Computed values

[r²SCAN on HSE06 geometries] hexagonal gallium(III) nitride, substitutional Ru on the Ga site, charge +2, spin 1/2, about Cs symmetry, nucleus: Ga with 4 N at 1.92 to 2.05 Å, 3.24 Å from the atom with the most spin, mean of 2 alike: quadrupole coupling eQVzz/h of ⁶⁹Ga = 31.2 MHz, net spin on the atom (in its Voronoi cell) = 0.012 electrons
[r²SCAN on HSE06 geometries] monoclinic gallia, substitutional Au on the Ga site, charge +1, spin 1/2, on the Ga site with 6 O at a mean 2.00 Å, about C1 symmetry, nucleus: Ga with 6 O at 1.91 to 2.15 Å, 3.13 Å from the atom with the most spin: quadrupole coupling eQVzz/h of ⁶⁹Ga = 8.96 MHz, net spin on the atom (in its Voronoi cell) = -0.001 electrons